compound	symmetry	case	method	result
melilite-type MgBa$_{2}$Ge$_{2}$O$_{7}$	-	-	r²SCAN	formation energy per atom -2.60 eV/atom
orthorhombic AlAgCu$_{3}$Ti	Amm2, orthorhombic	-	PET-MAD-S 1.6 (machine-learned potential)	K$_{0}$ 128 GPa
rhombohedral InAg$_{3}$Au(11$\bar{2}$0) surface	R3m, rhombohedral	8.9 Å thick layer	GGA-PBEsol	work function 4.27 eV
tetragonal Zn$_{4}$Pd$_{5}$Pt$_{4}$(110) surface	I4/m, tetragonal	6.8 Å thick layer	r²SCAN	DOS near E$_{F}$ (about ±0.2 eV) 0.528 states/eV per atom
CaLa2Zn	Immm	(010) surface, 10.8 Å film	r²SCAN	DOS near E$_{F}$ (about ±0.2 eV) 1.110 states/eV per atom
monoclinic In$_{2}$Sc$_{2}$K$_{4}$PO$_{7}$	Cm, monoclinic	two solute atoms near each other	HSE	lattice parameter a 12.08 Å; lattice constant b 13.42 Å; c lattice constant 7.189 Å; d$_{min}$(P–P) 2.464 Å
monoclinic germanium dioxide(110) surface	C2/m, monoclinic	11.3 Å thick layer	r²SCAN	electron affinity (EA) 5.15 eV
triclinic GaInRb$_{2}$As$_{2}$O	P1, triclinic	-	HSE	lattice parameter a 12.64 Å; lattice constant b 4.178 Å; c lattice constant 8.142 Å; calculated density 4.680 g cm⁻³; mean nearest-neighbour distance 2.458 Å; nearest-neighbor distance averaged over Ga atoms 1.855 Å